Formula	Space group	Case	Theory	Remark	Result
Ba1 H6 Hf1	C2/m	-	DFT-LDA	-	ΔEf -0.4 eV atom⁻¹
Ge1 Hg1 Mg1 O6 Sn1	R3	-	DFT (PBEsol)	doubtful	harmonic average of the effective mass of holes over crystal directions 2.096 m_e
Pr3 Tl1	Pm3̄m	constrained to the La₃Tl lattice	DFT (PBE)	-	calculated VBM–CBM gap 0.0 eV
Al1 Bi2 Fe1 O6	P4/mmm	-	revPBE	doubtful	net spin moment 0.3 μ_B/atom